Computed values

CuSeO4·5H2O in P-1, (001) surface, ending in half a plane of Cu over O, from the bulk band edges | r2SCAN+rVV10 | conduction band minimum below the vacuum level 4.89 eV
GeAs4Se7 in P-3m1, (10-14) face, Se termination above Se and GeAs4Se3, from the bulk band edges | r2SCAN+rVV10 | conduction band minimum below the vacuum level 4.34 eV
calcium aluminum oxide Ca3Al2O6 in I4/mmm, (103) face, 2 O termination above Al and Ca, from the bulk band edges | r2SCAN | conduction band minimum below the vacuum level 1.32 eV
magnesium tin nitride MgSnN2 in Pna21, (010) face, MgSnN2 termination above MgSnN2, pattern: 1 of 2 that end so, from the bulk band edges | r2SCAN | conduction band minimum below the vacuum level 4.03 eV
calcium molybdenum oxide Ca6MoO8 in I4/mmm, (001) face, O termination above Ca4O2, from the bulk band edges | HSE06 | conduction band minimum below the vacuum level 1.15 eV
Ca2LaSbO6 in P21/c, (001) face, O termination above Ca, from the bulk band edges | HSE06 | conduction band minimum below the vacuum level 0.33 eV
lithium gallium chloride LiGaCl4 in P21/c, (010) face, 2 Cl (out of GaCl3) termination above GaCl (out of GaCl3), Cl, Li, Li, Cl, GaCl3, GaCl3 and Cl, from the bulk band edges | r2SCAN | conduction band minimum below the vacuum level 3.25 eV
barium beryllium fluoride BaBeF4 in Pnma, (210) face, F termination above F and BaBeF, from the bulk band edges | r2SCAN | conduction band minimum below the vacuum level 0.78 eV
ordered Ga0.5Al0.5F3 in R-3, (01-12) face, F termination above 2 F, from the bulk band edges | HSE06 | conduction band minimum below the vacuum level 4.44 eV
4H-GaSe, (0001) face, Se termination above Ga, from the bulk band edges | r2SCAN+rVV10 | conduction band minimum below the vacuum level 3.82 eV [measured: GaSe (phase not stated): electron affinity 3.35 eV]
alpha-NiMoO4 in C2/m, (001) face, 2 O termination above Ni, 2 O (out of 3 O) and 2 Mo, from the bulk band edges | HSE06 | conduction band minimum below the vacuum level 4.10 eV
Ni2Te3O8 in C2/c, (001) face, O termination above Te, from the bulk band edges | r2SCAN+U | conduction band minimum below the vacuum level 2.36 eV
K2Na(NH2)3 in P42/m, (100) surface, ending in 2 H over 2 H, 2 N, 2 H, NaN (out of NaNH2) and 4 K, from the bulk band edges | r2SCAN | conduction band minimum below the vacuum level 2.35 eV
Sr(N3)2 in Fddd, (001) face, a half layer of N termination above Sr, from the bulk band edges | r2SCAN | conduction band minimum below the vacuum level 3.50 eV
Na2Zn(OH)4 in P21/c, (10-1) face, NaO termination above H, from the bulk band edges | HSE06 | conduction band minimum below the vacuum level 1.29 eV
strontium cobalt ruthenium oxide SrCoRuO6 in P312, (10-11) face, a half layer of O termination above 2 O and Ru, from the bulk band edges | r2SCAN+U | conduction band minimum below the vacuum level 6.35 eV
A-La2O3, (01-11) face, O termination above La, from the bulk band edges | r2SCAN | conduction band minimum below the vacuum level 1.03 eV [measured: La2O3 (P-3m1): electron affinity 1.9 eV]
gold vanadium sulfide AuV2S4 in Imm2, (010) face, Au termination above 2 S, from the bulk band edges | r2SCAN | conduction band minimum below the vacuum level 4.48 eV
C16H36Ag2N4O5 in C2, (001) face, H termination above H, CH, CH (out of CH2) and H, from the bulk band edges | r2SCAN+rVV10 | conduction band minimum below the vacuum level 0.38 eV
Sr3AlO4F in I4/mcm, (112) surface, ending in half a plane of Sr4O2 over 2 O, from the bulk band edges | HSE06 | conduction band minimum below the vacuum level -2.29 eV
hexagonal PuH3 in P63/mmc, (10-11) face, H termination above 2 H, from the bulk band edges | HSE06 | conduction band minimum below the vacuum level 4.02 eV
MnSe2O5 in C2/c, (110) surface, ending in Se over O, from the bulk band edges | r2SCAN+U | conduction band minimum below the vacuum level 2.55 eV
ε-Bi2O3, (100) face, Bi termination above O, from the bulk band edges | r2SCAN | conduction band minimum below the vacuum level 2.41 eV
Li2BeSiO4 in Pc, (011) surface, ending in half a plane of Li over O, from the bulk band edges | HSE06 | conduction band minimum below the vacuum level 0.44 eV
C14H14CuN4O8 in P-1, (100) surface, ending in H (out of OH) over half a plane of H, half a plane of C, C, half a plane of H, half a plane of H, N, N, half a plane of C, C, C, half a plane of H, H, O (out of OH) and CO, from the bulk band edges | HSE06 | conduction band minimum below the vacuum level 0.70 eV
ordered Mg0.25Hg0.25Cd0.5S in I-42m, (001) face, a half layer of Cd termination above 2 S, from the bulk band edges | r2SCAN+rVV10 | conduction band minimum below the vacuum level 4.32 eV
C28H28CuN14 in P-1, (111) face, H termination above N (out of C2HN2), C, H (out of CH), C, HN2, C (out of CH), CHN, H, H, H, C2HN (out of C2HN2), CH, CH3 and C2H2, from the bulk band edges | r2SCAN+rVV10 | conduction band minimum below the vacuum level 3.90 eV
PrSiP3 in Pna21, (110) face, a half layer of P termination above SiP, Pr, Pr, P, SiP (out of SiP2) and P, from the bulk band edges | r2SCAN (remark: 4f levels left out) | conduction band minimum below the vacuum level 3.83 eV
β-TeO2 in Pbca, (100) surface, ending in half a plane of Te over half a plane of O, half a plane of O, half a plane of O, half a plane of O, half a plane of Te and Te, from the bulk band edges | HSE06 | conduction band minimum below the vacuum level 2.59 eV
zinc scandium oxide ZnSc2O4 in Fd-3m, (111) face, a half layer of Sc termination above Zn, from the bulk band edges | HSE06 | conduction band minimum below the vacuum level 0.24 eV
La2Si3O9 in P63/m, (10-10) face, 2 O termination above 2 O and 2 La, from the bulk band edges | r2SCAN | conduction band minimum below the vacuum level 1.95 eV
BaSiO3 in C2/c, (110) face, a half layer of Ba termination above O, O, Ba and Si, from the bulk band edges | r2SCAN | conduction band minimum below the vacuum level 0.50 eV